At the DFT-r2SCAN level, lanthanum nickel carbide (space group Amm2) shows a L* of 67, a colour parameter a* of 2, a yellowness (b*) of -1 and a chroma in the CIE L*a*b* colour space of 2.

According to DFT-r2SCAN, Ca3Pd2Au (space group P4/mmm) has a L* of 83, a colour parameter a* of 6, a yellowness (b*) of 10 and a chroma in the CIE L*a*b* colour space of 12.

At the DFT-r2SCAN level, YSc$_{2}$Pd$_{4}$Ga (space group R$\bar{3}$m) shows a L* of 74, a colour parameter a* of 4, a yellowness (b*) of 8 and a chroma in the CIE L*a*b* colour space of 9.

At the DFT-r2SCAN level, Y$_{2}$Mg$_{3}$Al$_{2}$ (space group Cmmm) shows a L* of 84, a colour parameter a* of -1, a yellowness (b*) of 1 and a chroma in the CIE L*a*b* colour space of 1.

At the DFT-r2SCAN level, Ag$_{4}$Al$_{5}$ (space group P$\bar{1}$) shows a L* of 91, a colour parameter a* of 1, a yellowness (b*) of 3 and a chroma in the CIE L*a*b* colour space of 3.

At the DFT-r2SCAN level, Pt$_{2}$AgZn$_{3}$ (space group P4/mmm) shows a L* of 83, a colour parameter a* of 2, a yellowness (b*) of 12 and a chroma in the CIE L*a*b* colour space of 13.

At the DFT-r2SCAN level, Sr2Pd2Cu (space group C2/c) shows a L* of 73, a colour parameter a* of 4, a yellowness (b*) of 1 and a chroma in the CIE L*a*b* colour space of 4.

According to DFT-r2SCAN, Ir$_{3}$PdGa$_{4}$ (space group P4/mmm) has a L* of 74, a colour parameter a* of 2, a yellowness (b*) of 3 and a chroma in the CIE L*a*b* colour space of 4.

According to r2SCAN+rVV10, Sn$_{4}$BiSb$_{3}$ (space group Pm$\bar{3}$m) has a L* of 95, a colour parameter a* of 0.00, a yellowness (b*) of -1 and a chroma in the CIE L*a*b* colour space of 1.

At the DFT-r2SCAN level, Sr$_{3}$Pd$_{3}$Zn$_{8}$ (space group Immm) shows a L* of 84, a colour parameter a* of -1, a yellowness (b*) of 6 and a chroma in the CIE L*a*b* colour space of 6.

At the DFT-r2SCAN level, Mg$_{6}$CuAg$_{5}$ (space group Cmmm) shows a L* of 90, a colour parameter a* of -6, a yellowness (b*) of -5 and a chroma in the CIE L*a*b* colour space of 7.

At the DFT-r2SCAN level, USnN (space group P4/nmm) shows a L* of 77, a colour parameter a* of 3, a yellowness (b*) of 2 and a chroma in the CIE L*a*b* colour space of 4.

At the DFT-r2SCAN level, Mg$_{2}$Pd$_{5}$Zn (space group Pbam) shows a L* of 82, a colour parameter a* of 1, a yellowness (b*) of 3 and a chroma in the CIE L*a*b* colour space of 3.

According to DFT-r2SCAN, NbIr2Cu (space group I4/mmm) has a L* of 78, a colour parameter a* of 0.00, a yellowness (b*) of -3 and a chroma in the CIE L*a*b* colour space of 3.

At the DFT-r2SCAN level, ruthenium monosilicide (space group Immm) shows a L* of 69, a colour parameter a* of 1, a yellowness (b*) of -3 and a chroma in the CIE L*a*b* colour space of 3.

At the DFT-r2SCAN level, TiRhCuZn (space group F$\bar{4}$3m) shows a L* of 77, a colour parameter a* of 2, a yellowness (b*) of 2 and a chroma in the CIE L*a*b* colour space of 3.

According to DFT-r2SCAN, Cu4AuZn8 (space group I4/mmm) has a L* of 90, a colour parameter a* of 0.00, a yellowness (b*) of -1 and a chroma in the CIE L*a*b* colour space of 1.

According to DFT-r2SCAN, BaMg12 (space group I4/mmm) has a L* of 93, a colour parameter a* of 0.00, a yellowness (b*) of 0.00 and a chroma in the CIE L*a*b* colour space of 0.00.

According to DFT-r2SCAN, LaRh$_{2}$Zn$_{3}$ (space group P6/mmm) has a L* of 80, a colour parameter a* of 1, a yellowness (b*) of 4 and a chroma in the CIE L*a*b* colour space of 4.

According to DFT-r2SCAN, Ca3Ga8Al3 (space group Immm) has a L* of 84, a colour parameter a* of 0.00, a yellowness (b*) of -2 and a chroma in the CIE L*a*b* colour space of 2.

At the DFT-r2SCAN level, MgCoP (space group P4/nmm) shows a L* of 66, a colour parameter a* of 4, a yellowness (b*) of -4 and a chroma in the CIE L*a*b* colour space of 6.

According to r2SCAN+rVV10, La$_{3}$BiTe$_{2}$ (space group Cmmm) has a L* of 58, a colour parameter a* of 1, a yellowness (b*) of -2 and a chroma in the CIE L*a*b* colour space of 2.

According to DFT-r2SCAN, BaZn2GeSi (space group I4mm) has a L* of 77, a colour parameter a* of 2, a yellowness (b*) of -3 and a chroma in the CIE L*a*b* colour space of 4.

According to DFT-r2SCAN, SrPdGaSn (space group R3m) has a L* of 75, a colour parameter a* of -2, a yellowness (b*) of 13 and a chroma in the CIE L*a*b* colour space of 13.